According to HSE, Cu2ZnSnS4 [Pmc2_1] (remark: doubtful: it includes the strain energy of another functional's geometry) has an energy relative to the Pmn21 order of 48.34 meV/atom.

At the PBEsol+D3(BJ) level, Cd4S3Se [Pmc2_1] (remark: doubtful: it includes the strain energy of another functional's geometry) shows an energy relative to the Pmn21 order of 0.229 meV/atom.

At the r²SCAN level, Li3TaO4 [Pm] (remark: doubtful: it includes the strain energy of another functional's geometry) shows an energy relative to the Pmn21 order of 183.9 meV/atom.